r2SCAN+rVV10 gives the reaction N-H* + HfCl4 → N-HfCl3* + HCl at a full inhibitor layer of butanethiol (bound by BuSH + NH2* → C4H9S* + NH3; 3.8 per nm²), less one molecule per cell, on aminated monoclinic HfO2(001), with 3.8 bridging NH2 and 3.8 bridging OH per nm² (1.06 nm² cell) (remark: an unconfirmed saddle; the slab has a lower form) a q_B(reacting N, TS) from Bader charge analysis of -1.55 e, a q_B(reacting H, TS) from Bader charge analysis of 0.31 e, a q_B(reacting Hf, TS) from Bader charge analysis of 2.48 e and a q_B(reacting Cl, TS) from Bader charge analysis of -0.36 e.